Simulation summary

When the (100) surface of Li2PtF6 (P42/mnm) (9.3 Å film) is calculated with mTASK, the theoretical lowest direct band-gap energy E_dir is 0.332 eV.